Calculated properties

When TlBiSSe [C2/m] is calculated with GGA-PBE, the directionally averaged hole effective mass (harmonic mean) is 0.199 m_0, the Hill shear modulus is 20.49 GPa and the isotropic Young's modulus in the Voigt–Reuss–Hill (VRH) scheme is 52.05 GPa.
When the (11-20) surface of In2NP [R3m] (3.8 Å film) is calculated with GGA-PBEsol, the ionization potential is 5.45 eV.